First-principles data

LAK ΔSCF on r2SCAN geometries run on amorphous ternary oxide containing indium and zinc in a mole ratio of 1 to 5, Zn atom (neighbours O at 1.90, 1.92 and 2.12 Å; H at 1.73 Å; nearest metal In at 2.77 Å; 1.73 Å from the defect) at an O vacancy holding one H (charge -1; as H on metal; the missing O was bonded to 1 In and 3 Zn; nearest metals Zn at 1.7 Å, Zn at 1.9 Å, In at 2.1 Å, Zn at 2.6 Å and Zn at 2.9 Å) (remark: not checked against measurements; a learned potential made the glass; it may ionize in a larger cell; metals trap two of the electrons, and in HSE06 such forms are almost never as stable as charge +1; without the cell's charged background, about 0.2 eV higher per unit of positive charge) finished: core-level Zn 2p binding-energy shift (relative to its element's mean in the defect-free film) = 0.02 eV
LAK ΔSCF on r2SCAN geometries run on amorphous ternary oxide containing gallium and zinc in a mole ratio of 1 to 1, Zn atom (neighbours O at 1.91, 1.94 and 2.03 Å; H at 1.64 Å; nearest metal Zn at 2.99 Å; 1.64 Å from the defect) at an O vacancy with one H 4.0 Å away (charge -1; as H on metal; the missing O was bonded to 2 Ga and 2 Zn; the metals nearest to the vacant site are Ga at 1.3 Å, Zn at 1.8 Å, Zn at 2.1 Å, Zn at 3.2 Å and Zn at 3.4 Å) (remark: not checked against measurements; a learned potential made the glass; metals trap two of the electrons; without the cell's charged background, about 0.2 eV higher per unit of positive charge) finished: core-level Zn 2p binding-energy shift (relative to its element's mean in the defect-free film) = -0.55 eV
LAK ΔSCF on r2SCAN geometries run on amorphous ternary oxide containing gallium and zinc in a mole ratio of 1 to 2, Zn atom (neighbours O at 1.91, 1.98 and 2.08 Å; H at 1.63 Å; nearest metal Zn at 2.73 Å; 1.63 Å from the defect) at interstitial H (charge -1; as H on metal; nearest metals Zn at 1.6 Å, Zn at 1.7 Å, Zn at 2.0 Å, Zn at 2.7 Å and Zn at 3.4 Å) (remark: not checked against measurements; a learned potential made the glass; usually not the lowest form at this charge; without the cell's charged background, about 0.2 eV higher per unit of positive charge) finished: core-level Zn 2p binding-energy shift (relative to its element's mean in the defect-free film) = -0.01 eV
HSE06 ΔSCF on r2SCAN geometries run on amorphous InGaZnO_x (In/Ga/Zn molar ratio 2/1/3), Zn atom (with a share of the trapped electrons; neighbours O at 2.01, 2.05 and 2.17 Å; nearest metal In at 2.77 Å; 4.71 Å from the defect) at interstitial H (charge -1; as a hydroxyl; nearest metals Zn at 2.2 Å, In at 2.4 Å, In at 2.6 Å, Zn at 2.7 Å and Zn at 2.8 Å) (remark: not checked against measurements; a learned potential made the glass; it may ionize in a larger cell; metals trap two of the electrons, and in HSE06 such forms are almost never as stable as charge +1; without the cell's charged background, about 0.2 eV higher per unit of positive charge) finished: core-level Zn 2p binding-energy shift (relative to its element's mean in the defect-free film) = -0.45 eV
r2SCAN ΔSCF run on amorphous ternary oxide containing gallium and zinc in a mole ratio of 2 to 1, Zn atom (with a share of the trapped electrons; neighbours O at 1.91, 1.93 and 2.45 Å; nearest metal Ga at 2.39 Å; 2.9 Å from the defect) at interstitial H (charge -1; as a hydroxyl; nearest metals Ga at 2.5 Å, Zn at 2.6 Å, Ga at 2.7 Å, Zn at 2.7 Å and Zn at 2.9 Å) (remark: not checked against measurements; a learned potential made the glass; metals trap two of the electrons; includes a lasting rearrangement of the glass; without the cell's charged background, about 0.2 eV higher per unit of positive charge) finished: core-level Zn 2p binding-energy shift (relative to its element's mean in the defect-free film) = -0.26 eV
LAK ΔSCF on r2SCAN geometries run on amorphous ternary oxide containing indium and zinc in a mole ratio of 1 to 1, metal atom (of those within 4 Å) whose 1s level changes most at interstitial H (charge +1) (remark: not checked against measurements; a learned potential made the glass; without the cell's charged background, about 0.2 eV higher per unit of positive charge; some sites aren't minima in HSE06; some sites include a lasting rearrangement of the glass) finished: core-level Zn 2p binding-energy shift (relative to its element's mean in the defect-free film, mean over 14 sites where that is Zn) = 0.32 eV, core-level Zn 2p binding-energy shift (relative to its element's mean in the defect-free film, lowest of 14 sites where that is Zn) = -0.20 eV, core-level Zn 2p binding-energy shift (relative to its element's mean in the defect-free film, highest of 14 sites where that is Zn) = 0.86 eV
r2SCAN ΔSCF on HSE06 geometries run on amorphous InGaZn4O7 capped with amorphous Al2O3, Zn atom (bonded to 4 O at 1.94 to 2.14 Å; 2.8 Å from the defect's centre; 0.4 Å into the amorphous InGaZn4O7 from the interface) at an O vacancy with added F (charge +1; 1.0 Å into the amorphous InGaZn4O7 from the interface) in a stack (remark: atoms' shifts narrowly missed their lab check; one small model of the interface; includes a wider rearrangement of the stack) finished: core-level Zn 2p binding-energy shift (relative to the mean line inside the amorphous InGaZn4O7 without the defect) = 1.15 eV
LAK ΔSCF on r2SCAN geometries run on amorphous InGaZnO_x (In/Ga/Zn molar ratio 3/2/1), Zn atom (neighbours O at 1.90, 2.05 and 2.08 Å; H at 1.66 Å; nearest metal Zn at 2.81 Å; 1.66 Å from the defect) at an O vacancy holding one H (charge -1; as H on metal; the missing O was bonded to 1 In, 1 Ga and 1 Zn; nearest metals In at 1.9 Å, Ga at 2.0 Å, Zn at 2.4 Å, In at 2.5 Å and Ga at 3.0 Å) (remark: not checked against measurements; a learned potential made the glass; it may ionize in a larger cell; metals trap two of the electrons, and in HSE06 such forms are almost never as stable as charge +1; includes a lasting rearrangement of the glass; without the cell's charged background, about 0.2 eV higher per unit of positive charge) finished: core-level Zn 2p binding-energy shift (relative to its element's mean in the defect-free film) = 0.43 eV
HSE06 ΔSCF on r2SCAN geometries run on amorphous InGaZnO_x (In/Ga/Zn molar ratio 1/1/4), Zn atom (neighbours O at 1.88, 2.08 and 2.11 Å; H at 1.63 Å; nearest metal Ga at 2.66 Å; 1.35 Å from the defect) at an O vacancy holding one H (charge -1; as H on metal; the missing O was bonded to 2 Ga and 2 Zn; nearest metals Zn at 1.3 Å, Ga at 1.9 Å, Ga at 2.4 Å, Zn at 2.5 Å and Zn at 2.9 Å) (remark: not checked against measurements; a learned potential made the glass; metals trap two of the electrons, and in HSE06 such forms are almost never as stable as charge +1; without the cell's charged background, about 0.2 eV higher per unit of positive charge) finished: core-level Zn 2p binding-energy shift (relative to its element's mean in the defect-free film) = 0.46 eV
r2SCAN ΔSCF run on amorphous ternary oxide containing indium and zinc in a mole ratio of 2 to 1, Zn atom (neighbours O at 1.93, 1.94 and 2.06 Å; H at 1.74 Å; nearest metal Zn at 2.85 Å; 1.74 Å from the defect) at interstitial H (charge -1; as H on metal; nearest metals Zn at 1.7 Å, In at 1.9 Å, Zn at 2.8 Å, Zn at 3.0 Å and Zn at 3.4 Å) (remark: not checked against measurements; a learned potential made the glass; usually not the lowest form at this charge; includes a lasting rearrangement of the glass; without the cell's charged background, about 0.2 eV higher per unit of positive charge) finished: core-level Zn 2p binding-energy shift (relative to its element's mean in the defect-free film) = 0.43 eV
LAK ΔSCF on r2SCAN geometries run on low-density amorphous InGaZnO4 (4.75 g/cm³), Zn atom (neighbours O at 2.00, 2.00, 2.04 and 2.18 Å; H at 1.88 Å; nearest metal In at 3.14 Å; 1.88 Å from the defect) at two interstitial H from a split H2 (charge 0; as one H on metal and a hydroxyl; the metals nearest to either H are Zn at 1.9 Å, In at 1.9 Å, Ga at 2.4 Å, In at 2.5 Å and Zn at 3.2 Å) (remark: not checked against measurements; a learned potential made the glass) finished: core-level Zn 2p binding-energy shift (relative to its element's mean in the defect-free film) = 0.55 eV
LAK ΔSCF on r2SCAN geometries run on amorphous InGaZnO_x (In/Ga/Zn molar ratio 3/1/1), Zn atom (neighbours O at 1.89, 1.96 and 2.05 Å; H at 1.61 Å; nearest metal In at 2.93 Å; 1.61 Å from the defect) at interstitial H (charge -1; as H on metal; nearest metals Zn at 1.6 Å, In at 1.9 Å, In at 3.0 Å, In at 3.4 Å and In at 3.5 Å) (remark: not checked against measurements; a learned potential made the glass; usually not the lowest form at this charge; without the cell's charged background, about 0.2 eV higher per unit of positive charge) finished: core-level Zn 2p binding-energy shift (relative to its element's mean in the defect-free film) = 0.00 eV
PBEsol ΔSCF on r2SCAN geometries run on wurtzite GaN (space group P63mc), B on Ga's site next to Zn on Ga's site, charge -1, atom: Zn with 4 N at 2.01 to 2.08 Å, part of the defect (remark: such values missed their lab check, which had only other elements) finished: core-level Zn 2p binding-energy shift (relative to Zn on Ga's site at charge -1) = 0.13 eV
LAK ΔSCF on r2SCAN geometries run on amorphous In-Ga-Zn oxide (In:Ga:Zn = 1:4:1), Zn atom (neighbours O at 1.84, 1.85 and 1.98 Å; nearest metal In at 3.07 Å; 3.83 Å from the defect) at an O vacancy (charge +2; the missing O was bonded to 1 In and 2 Ga; nearest metals Ga at 2.1 Å, In at 2.1 Å, Ga at 2.6 Å, Ga at 3.0 Å and In at 3.5 Å) (remark: not checked against measurements; a learned potential made the glass; without the cell's charged background, about 0.2 eV higher per unit of positive charge) finished: core-level Zn 2p binding-energy shift (relative to its element's mean in the defect-free film) = 0.68 eV
HSE06 ΔSCF on r2SCAN geometries run on amorphous In-Ga-Zn oxide (In:Ga:Zn = 2:1:2), Zn atom (neighbours O at 2.03, 2.06, 2.19 and 2.50 Å; H at 1.57 Å; nearest metal Zn at 2.72 Å; 1.57 Å from the defect) at interstitial H (charge -1; as H on metal; nearest metals Zn at 1.6 Å, Ga at 2.9 Å, In at 3.0 Å, Zn at 3.0 Å and In at 3.5 Å) (remark: not checked against measurements; a learned potential made the glass; usually not the lowest form at this charge; without the cell's charged background, about 0.2 eV higher per unit of positive charge) finished: core-level Zn 2p binding-energy shift (relative to its element's mean in the defect-free film) = 0.12 eV
r2SCAN ΔSCF run on amorphous In-Zn oxide (In:Zn = 1:2), Zn atom (neighbours O at 1.91, 1.99 and 2.11 Å; H at 1.63 Å; nearest metal Zn at 2.67 Å; 1.63 Å from the defect) at an O vacancy holding one H (charge +1; as H on metal; the missing O was bonded to 1 In and 3 Zn; nearest metals Zn at 1.9 Å, Zn at 1.9 Å, In at 2.4 Å, Zn at 2.8 Å and In at 3.0 Å) (remark: not checked against measurements; a learned potential made the glass; includes a lasting rearrangement of the glass; without the cell's charged background, about 0.2 eV higher per unit of positive charge) finished: core-level Zn 2p binding-energy shift (relative to its element's mean in the defect-free film) = 0.44 eV
HSE06 ΔSCF on r2SCAN geometries run on amorphous InGaZnO_x (In/Ga/Zn molar ratio 1/3/6), Zn atom (with a share of the trapped electrons; neighbours O at 1.98, 2.04 and 2.18 Å; nearest metal Ga at 2.61 Å; 1.67 Å from the defect) at an O vacancy (charge 0; the missing O was bonded to 1 Ga and 3 Zn; nearest metals Ga at 1.6 Å, Zn at 1.7 Å, Zn at 1.8 Å, Zn at 2.7 Å and Zn at 3.0 Å) (remark: not checked against measurements; a learned potential made the glass) finished: core-level Zn 2p binding-energy shift (relative to its element's mean in the defect-free film) = 0.26 eV
HSE06 ΔSCF run on amorphous HfO2 on amorphous In3GaZn2O8, Zn atom (bonded to 4 O at 1.96 to 2.08 Å; 2.0 Å from the defect's centre; 0.1 Å into the amorphous In3GaZn2O8 from the interface) at an O vacancy (charge +2; 0.4 Å into the amorphous HfO2 from the interface) in a stack (remark: atoms' shifts narrowly missed their lab check; one small model of the interface; includes a wider rearrangement of the stack; atoms move off their sites) finished: core-level Zn 2p binding-energy shift (relative to the same atom without the defect) = 0.47 eV